{"formula": "interstitial hydrogen in amorphous indium gallium zinc oxide (In:Ga:Zn = 1:1:4)", "case": "independent structural model 4 with 156 atoms", "xc": "r²SCAN + transition-state theory", "remark": "a learned potential made the glass; the activation energy is too high, to judge by measurements", "activation energy of the defect's diffusivity (charge +1, 100 to 400 °C) [eV]": 0.84, "log10 of the diffusivity's Arrhenius prefactor in cm²/s (charge +1, 100 to 400 °C)": -2.2}
{"formula": "amorphous indium gallium oxide (In:Ga = 3:1 in atomic ratio) with interstitial hydrogen", "case": "independent structural model 8 with 180 atoms", "xc": "HISS + transition-state theory with r²SCAN prefactors", "remark": "a learned potential made the glass; the activation energy is too high, to judge by measurements", "activation energy of the defect's diffusivity (charge +1, 100 to 400 °C) [eV]": 1.59, "log10 of the diffusivity's Arrhenius prefactor in cm²/s (charge +1, 100 to 400 °C)": -1.4}
{"formula": "an O vacancy in amorphous InGaZnO4 (cooled at 270 K/ps)", "case": "mean over samples", "xc": "r²SCAN + transition-state theory", "remark": "a learned potential made the glass; not checked against measurements", "activation energy of the defect's diffusivity (charge +2, 100 to 400 °C) [eV]": 1.38}
{"formula": "an O vacancy in amorphous Ga-Zn oxide (Ga:Zn = 5:1)", "case": "174-atom sample no. 8", "xc": "HSE06 (relaxed in HSE06) + transition-state theory with r²SCAN prefactors", "remark": "a learned potential made the glass; not checked against measurements", "activation energy of the defect's diffusivity (charge +2, 100 to 400 °C) [eV]": 1.87, "log10 of the diffusivity's Arrhenius prefactor in cm²/s (charge +2, 100 to 400 °C)": -1.3}
{"formula": "V_O in amorphous In-Zn-O (In:Zn = 2:1 at. ratio)", "case": "independent structural model 2 with 168 atoms", "xc": "HISS + transition-state theory with r²SCAN prefactors", "remark": "a learned potential made the glass; not checked against measurements; the highest saddle's energy is only estimated", "activation energy of the defect's diffusivity (charge +2, 100 to 400 °C) [eV]": 1.32, "log10 of the diffusivity's Arrhenius prefactor in cm²/s (charge +2, 100 to 400 °C)": -0.1}
{"formula": "interstitial hydrogen in amorphous indium gallium zinc oxide (In:Ga:Zn = 1:3:6)", "case": "independent structural model 5 with 154 atoms", "xc": "r²SCAN + transition-state theory", "remark": "a learned potential made the glass; the activation energy is too high, to judge by measurements", "activation energy of the defect's diffusivity (charge +1, 100 to 400 °C) [eV]": 1.05, "log10 of the diffusivity's Arrhenius prefactor in cm²/s (charge +1, 100 to 400 °C)": -2.3}
{"formula": "interstitial hydrogen in amorphous indium gallium zinc oxide (In:Ga:Zn = 2:2:1)", "case": "independent structural model 2 with 168 atoms", "xc": "HSE06 (relaxed in HSE06) + transition-state theory with r²SCAN prefactors", "remark": "a learned potential made the glass; the activation energy is too high, to judge by measurements", "activation energy of the defect's diffusivity (charge +1, 100 to 400 °C) [eV]": 1.42, "log10 of the diffusivity's Arrhenius prefactor in cm²/s (charge +1, 100 to 400 °C)": -1.1}
{"formula": "interstitial H in amorphous Ga-Zn oxide (Ga:Zn = 1:5)", "case": "150-atom sample no. 7", "xc": "HSE06 (relaxed in HSE06) + transition-state theory with r²SCAN prefactors", "remark": "a learned potential made the glass; the activation energy is too high, to judge by measurements", "activation energy of the defect's diffusivity (charge +1, 100 to 400 °C) [eV]": 1.35, "log10 of the diffusivity's Arrhenius prefactor in cm²/s (charge +1, 100 to 400 °C)": -1.0}
{"formula": "V_O in a-In-Ga-Zn-O (In:Ga:Zn = 3:1:1)", "case": "independent structural model 3 with 168 atoms", "xc": "r²SCAN + transition-state theory", "remark": "a learned potential made the glass; not checked against measurements", "activation energy of the defect's diffusivity (charge +2, 100 to 400 °C) [eV]": 1.22, "log10 of the diffusivity's Arrhenius prefactor in cm²/s (charge +2, 100 to 400 °C)": -2.5}
{"formula": "amorphous gallium zinc oxide (Ga:Zn = 1:1 in atomic ratio) with interstitial hydrogen", "case": "independent structural model 6 with 162 atoms", "xc": "HISS + transition-state theory with r²SCAN prefactors", "remark": "a learned potential made the glass; the activation energy is too high, to judge by measurements", "activation energy of the defect's diffusivity (charge +1, 100 to 400 °C) [eV]": 1.31, "log10 of the diffusivity's Arrhenius prefactor in cm²/s (charge +1, 100 to 400 °C)": -1.8}
{"formula": "V_O in amorphous In-Zn-O (In:Zn = 1:3 at. ratio)", "case": "sample-averaged", "xc": "HISS + transition-state theory with r²SCAN prefactors", "remark": "a learned potential made the glass; not checked against measurements", "activation energy of the defect's diffusivity (charge +2, 100 to 400 °C) [eV]": 1.53}
{"formula": "interstitial hydrogen in amorphous indium gallium zinc oxide (In:Ga:Zn = 3:2:1)", "case": "independent structural model 4 with 174 atoms", "xc": "r²SCAN + transition-state theory", "remark": "a learned potential made the glass; the activation energy is too high, to judge by measurements", "activation energy of the defect's diffusivity (charge +1, 100 to 400 °C) [eV]": 1.08, "log10 of the diffusivity's Arrhenius prefactor in cm²/s (charge +1, 100 to 400 °C)": -2.4}
{"formula": "V_O in amorphous In-Zn-O (In:Zn = 5:1 at. ratio)", "case": "independent structural model 6 with 174 atoms", "xc": "DD-PBE0 + transition-state theory with r²SCAN prefactors", "remark": "a learned potential made the glass; not checked against measurements", "activation energy of the defect's diffusivity (charge +2, 100 to 400 °C) [eV]": 1.28, "log10 of the diffusivity's Arrhenius prefactor in cm²/s (charge +2, 100 to 400 °C)": -1.0}
{"formula": "a-In2O3 containing one V_O", "case": "sample-averaged", "xc": "r²SCAN + transition-state theory", "remark": "a learned potential made the glass; not checked against measurements", "activation energy of the defect's diffusivity (charge +2, 100 to 400 °C) [eV]": 1.09}
{"formula": "interstitial H in amorphous In-Ga-Zn oxide (In:Ga:Zn = 4:1:1)", "case": "mean over samples", "xc": "HSE06 (relaxed in HSE06) + transition-state theory with r²SCAN prefactors", "remark": "a learned potential made the glass; the activation energy is too high, to judge by measurements", "activation energy of the defect's diffusivity (charge +1, 100 to 400 °C) [eV]": 1.35}
{"formula": "V_O in amorphous In-Ga-O (In:Ga = 1:5 at. ratio)", "case": "independent structural model 8 with 180 atoms", "xc": "HSE06 + transition-state theory with r²SCAN prefactors", "remark": "a learned potential made the glass; not checked against measurements", "activation energy of the defect's diffusivity (charge +2, 100 to 400 °C) [eV]": 1.49, "log10 of the diffusivity's Arrhenius prefactor in cm²/s (charge +2, 100 to 400 °C)": -1.4}